Computed values

gaseous Ga(OH)2⁻, singlet, anion of: dihydroxogallium; ωB97X-D3(BJ); shortest centre–ligand Ga–O bond distance: 1.894 Å; longest center-to-ligand Ga–O distance: 1.926 Å; angle subtended at Ga by two O atoms: 93 °
gaseous Ga(OEt)2⁻, singlet, anion of: diethoxogallium; ωB97X-D3(BJ); shortest centre–ligand Ga–O bond distance: 1.902 Å; longest center-to-ligand Ga–O distance: 1.934 Å; angle subtended at Ga by two O atoms: 95 °
gaseous Ga(acac)3⁻, doublet, anion of: tris(acetylacetonato)gallium; ωB97X-D3(BJ); shortest centre–ligand Ga–O bond distance: 1.891 Å; longest center-to-ligand Ga–O distance: 2.032 Å; minimum O-Ga-O angle: 86 °; maximum O-Ga-O angle: 174 °
gaseous Ga(OAc)3⁺, doublet, rearranged, cation of: tris(acetato)gallium; ωB97X-D3(BJ); Ga-O distance (min.): 1.924 Å